Calculated properties

[DFT-r2SCAN] SrCa2Al9 (space group R-3m): avg. Bader vol. (Sr) = 19.1 Å³, avg. Bader vol. (Ca) = 14.7 Å³, avg. Bader vol. (Al) = 22.3 Å³
[DFT-r2SCAN] Sc4Pt5Al (space group P4/mmm): avg. Bader vol. (Sc) = 9.9 Å³, avg. Bader vol. (Pt) = 24.9 Å³, avg. Bader vol. (Al) = 6.2 Å³
[DFT-r2SCAN] Ca2PdGa (space group P21/m): avg. Bader vol. (Ca) = 16.0 Å³, avg. Bader vol. (Pd) = 36.0 Å³, avg. Bader vol. (Ga) = 33.3 Å³
[r2SCAN+rVV10] C3H9Al3NO14P3 (space group Cc): avg. Bader vol. (N) = 11.6 Å³, avg. Bader vol. (H) = 5.3 Å³, avg. Bader vol. (Al) = 3.4 Å³, avg. Bader vol. (C) = 8.4 Å³, avg. Bader vol. (P) = 2.6 Å³, avg. Bader vol. (O) = 16.8 Å³
[DFT-r2SCAN] Ca3Ag2In (space group P4/mmm): avg. Bader vol. (Ca) = 15.3 Å³, avg. Bader vol. (Ag) = 35.1 Å³, avg. Bader vol. (In) = 40.6 Å³
[DFT-r2SCAN] Ca3Rh2Zn (space group R-3c): avg. Bader vol. (Ca) = 15.6 Å³, avg. Bader vol. (Rh) = 35.6 Å³, avg. Bader vol. (Zn) = 26.8 Å³
[DFT-r2SCAN] Hf3Ti2Al (space group Cmmm): avg. Bader vol. (Hf) = 21.4 Å³, avg. Bader vol. (Ti) = 15.4 Å³, avg. Bader vol. (Al) = 22.8 Å³
[r2SCAN+rVV10] minyulite (KAl2(PO4)2F·4H2O): avg. Bader vol. (K) = 19.4 Å³, avg. Bader vol. (Al) = 3.1 Å³, avg. Bader vol. (H) = 1.6 Å³, avg. Bader vol. (P) = 2.7 Å³, avg. Bader vol. (O) = 15.3 Å³, avg. Bader vol. (F) = 12.9 Å³
[DFT-r2SCAN] Y2Rh7P4 (space group Pmn21): avg. Bader vol. (Y) = 14.3 Å³, avg. Bader vol. (Rh) = 16.3 Å³, avg. Bader vol. (P) = 14.3 Å³
[r2SCAN+rVV10] La2MgSb2 (space group P4/mbm): avg. Bader vol. (La) = 24.9 Å³, avg. Bader vol. (Mg) = 18.1 Å³, avg. Bader vol. (Sb) = 41.5 Å³
[DFT-r2SCAN] Y2AgCuO4 (space group P-6m2): avg. Bader vol. (Ag) = 24.0 Å³, avg. Bader vol. (Y) = 12.7 Å³, avg. Bader vol. (Cu) = 19.2 Å³, avg. Bader vol. (O) = 14.7 Å³
[r2SCAN+U] V(SO4)F (space group P-1): avg. Bader vol. (V) = 7.9 Å³, avg. Bader vol. (S) = 3.4 Å³, avg. Bader vol. (O) = 15.0 Å³, avg. Bader vol. (F) = 13.9 Å³
[r2SCAN+rVV10] Cs3Ce2AcTe6 (space group C2/m): avg. Bader vol. (Cs) = 41.3 Å³, avg. Bader vol. (Ce) = 23.4 Å³, avg. Bader vol. (Ac) = 27.8 Å³, avg. Bader vol. (Te) = 53.2 Å³
[r2SCAN+rVV10] YZnInTe3 (space group P21/m): avg. Bader vol. (Y) = 16.4 Å³, avg. Bader vol. (Zn) = 15.8 Å³, avg. Bader vol. (In) = 29.7 Å³, avg. Bader vol. (Te) = 42.7 Å³
[DFT-r2SCAN] MnRh2Pt (space group I-4m2): avg. Bader vol. (Mn) = 9.8 Å³, avg. Bader vol. (Rh) = 14.8 Å³, avg. Bader vol. (Pt) = 17.3 Å³
[r2SCAN+rVV10] Y7BBr12 (space group R-3): avg. Bader vol. (Y) = 16.2 Å³, avg. Bader vol. (B) = 26.2 Å³, avg. Bader vol. (Br) = 35.9 Å³
[DFT-r2SCAN] Ti5InAl4 (space group P4/mmm): avg. Bader vol. (Ti) = 13.2 Å³, avg. Bader vol. (In) = 23.0 Å³, avg. Bader vol. (Al) = 19.3 Å³
[DFT-r2SCAN] Hf3SiC2 (space group P63/mmc): avg. Bader vol. (Hf) = 12.2 Å³, avg. Bader vol. (Si) = 22.7 Å³, avg. Bader vol. (C) = 13.9 Å³
[DFT-r2SCAN] Sr2Au3P (space group Pmm2): avg. Bader vol. (Sr) = 18.8 Å³, avg. Bader vol. (Au) = 28.7 Å³, avg. Bader vol. (P) = 24.1 Å³
[DFT-r2SCAN] IrAuZn2 (space group I4/mmm): avg. Bader vol. (Ir) = 18.9 Å³, avg. Bader vol. (Au) = 18.0 Å³, avg. Bader vol. (Zn) = 10.4 Å³
[DFT-r2SCAN] Mn3Ga (space group Fm-3m): avg. Bader vol. (Mn) = 13.7 Å³, avg. Bader vol. (Ga) = 17.3 Å³
[DFT-r2SCAN] Nb2Au3 (space group I4/mmm): avg. Bader vol. (Nb) = 14.3 Å³, avg. Bader vol. (Au) = 19.5 Å³
[DFT-r2SCAN] Hf6IrIn2 (space group P-62m): avg. Bader vol. (Hf) = 18.2 Å³, avg. Bader vol. (Ir) = 27.5 Å³, avg. Bader vol. (In) = 27.6 Å³
[DFT-r2SCAN] Na3Mg(CO3)2Cl (space group Fd-3): avg. Bader vol. (Na) = 8.9 Å³, avg. Bader vol. (Mg) = 4.6 Å³, avg. Bader vol. (C) = 3.4 Å³, avg. Bader vol. (O) = 15.0 Å³, avg. Bader vol. (Cl) = 37.9 Å³